DFT results

CuMnIO₆ (P4₂nm, no. 102)
functional: r²SCAN + spin-orbit coupling
mL(Cu) with spins along the c direction: 0.044 μ_B
mL(Mn) with spins along the c direction: -0.011 μ_B
μ_orb of Cu (spins ∥ a): 0.057 μ_B
μ_orb of Mn (spins ∥ a): -0.014 μ_B

ZrFe₄Cu (F4̄3m, no. 216)
functional: r²SCAN + spin-orbit coupling
μ_orb of Zr (spins ∥ a): -0.015 μ_B
μ_orb of Fe (spins ∥ a): 0.036 μ_B
μ_orb of Cu (spins ∥ a): 0.014 μ_B